First-principles data

Sr2AsBr in R-3m by HISS → calculated smallest direct gap 2.320 eV, hole effective mass (harmonic mean over directions) 0.682 m_0, shear modulus (VRH average) 18.61 GPa, VRH Young's modulus 46.23 GPa, elastic stiffness c11 63.87 GPa, elastic stiffness c12 18.52 GPa